Simulation summary

- clean Mo(110), reaction [C4H4N]* + MoO2Cl2 → Cl* + [C4H4N]MoO2Cl* at a full inhibitor layer of pyrrole (bound by pyrrole → C4H4N* + ½ H2; 4.6 per nm²), lateral cell area: 1.54 nm²: optB88-vdW//r²SCAN+rVV10 (remark: not checked against measurements) ΔE_rxn (separated reactants → adsorbed products) -0.39 eV
- CHCHC(O)CHCCHC* dissociation to CCHC(O)CHCCHC* + H* at the (0001) surface of ruthenium: rev-vdW-DF2 (remark: not checked against measurements) reaction energy with each species adsorbed separately -0.35 eV